r²SCAN with HSE06 band edges gives Mg on Cu's site in La2Cu2O2TeS [P4mm] (in the growth that favours it most) (remark: further charges may be stable) a defect formation energy ΔHD,q (q = +1, EF = EV) of 0.84 eV, a defect formation energy ΔHD,q (q = 0, EF = EV) of 2.81 eV and a defect formation energy ΔHD,q (q = -1, EF = EV) of 4.67 eV.
DD-RSH-CAM gives a sulfur-for-oxygen substitution in B-type Y₂O₃ (at (0, 0, 0), Wyckoff 2a) (remark: further charges may be stable) a transition level (0/+4) above Ev of 1.94 eV, a transition level (0/+4) below Ec of 4.98 eV, an acceptor level (-1/0) above Ev of 6.29 eV, an acceptor level (-1/0) below Ec of 0.63 eV, a double acceptor level (-2/-1) above Ev of 6.38 eV and a double acceptor level (-2/-1) below Ec of 0.54 eV.
DFT (r2SCAN) predicts that a neutral missing tellurium atom in Pd₁₃Te₃ [Fd3̄m] (Wyckoff position 16c at (0, 0, 0), Te-rich limit) (remark: ends as Pd on Te's site beside a vacancy of Pd) has a formation energy of the unrelaxed defect of 2.52 eV and a Δμ_tot of 0.0 μ_B.
r²SCAN+rVV10 predicts that the (001) surface of Ag(AsF6)2 [P-1] (ending in F over F and AsF) (remark: The electron affinity lies outside the usual range, so it may be wrong) has an energy per unit area to cleave the crystal of 14.8 meV Å⁻² and a scalar surface stress ½ Tr f (positive if tensile) of 0.0 N/m.
hybrid DFT (HSE06) predicts that a barium antisite on the indium site in In₂BaO₄ [P2₁/m] (on the 2e position, fractional coordinates 0.35, 0.25, 0.87) has an acceptor level (-1/0) above Ev of 0.84 eV and an acceptor level (-1/0) below Ec of 2.86 eV.
r²SCAN+rVV10 with HSE06 band edges gives a bromine antisite on the oxygen site in Rb₂OHBr [P2₁/m] (growth conditions most conducive to defect formation) a defect formation energy ΔHD,q (q = +1, EF = EV) of 0.47 eV, a defect formation energy ΔHD,q (q = 0, EF = EV) of 3.72 eV and a defect formation energy ΔHD,q (q = -1, EF = EV) of 7.39 eV.
DFT (r2SCAN) predicts that the (0001) surface of C40 CrSi2 [P6222] (ending in CrSi2 over CrSi2) has a surface formation energy of 1.99 J/m².
r²SCAN+U gives the (011̄2) VKCs₂F₆ surface [R3̄m] (outermost layer F, subsurface 2 Cs and, on the other side, outermost layer KVF₄, subsurface F) an average surface formation energy of 0.42 J/m², a depth of empty surface states below the conduction band minimum of 0.18 eV and a tensile surface stress averaged over both faces and all in-plane directions of 0.4 N/m.
r²SCAN+rVV10 predicts that a neutral Br vacancy in Sc7CBr12 [R3] (site 9b at 0.19 0.05 0.14, Br-rich) has a formation energy of the unrelaxed defect of 3.92 eV and a Δμ_tot of 3 μ_B.
DFT (r2SCAN) predicts that the (1 1 0) ullmannite-type IrBiSe surface (outermost layer a half-occupied layer of Se, subsurface Ir) has a scalar surface stress ½ Tr f (positive if tensile) of 0.6 N/m.
r²SCAN+rVV10 gives a neutral missing tellurium atom in MnBi₂Te₄ [R3̄m] (Wyckoff position 6c at (0, 0, 0.13), Te-rich limit) a formation energy of the unrelaxed defect of 1.94 eV and a Δμ_tot of 0.0 μ_B.
DFT (r2SCAN) predicts that the (1 0 0) TiHf₃Ba₄O₁₂ surface [Amm2] (outermost layer BaO, subsurface TiO₂, from the bulk band edges) has an electron affinity (EA) of 0.06 eV.